Simulation summary

| crystal | case | theory | remark | areal density of contacts between titanium in the film and aluminum in the electrode [per nm²] | closest Ti(film)···Al(electrode) contact [Å] | mean contact distance d(Ti_film–Al_electrode) [Å] |
|---|---|---|---|---|---|---|
| MFM capacitor of tetragonal (P4mm) PbTiO₃ (001) with its Ni-terminated NiAl(001) top and bottom electrodes shorted | 16 cation planes thick, ending in TiO2 below and PbO above, CsCl-type NiAl strained to fit the film, abrupt single-domain model, polarized away from the top interface, at the interface that the polarization points toward | r2SCAN+rVV10 | not checked against measurements | 6.6 | 3.21 | 3.21 |